DFT results

Formula & System & Functional & Remark & Ni-Si bond length (min) [Å] & Maximum Ni–Si bond length [Å] & Bond length between surface Ni and adsorbate Ta [Å] \\
\hline
bare Pnma-NiSi(010) (shortest cell edge along b) & surface Ni atom (bonded to 5 Si, and to Ta of the adsorbate; level with the adsorbate-free surface's top heavy atom) beside intact adsorbed TaCl5, at a coverage of 0.89/nm² & r2SCAN+rVV10 & the thin slab distorts; the surface is metastable, as it has a lower form; at best metastable, as a reacted form is lower & 2.32 & 2.61 & 2.56 \\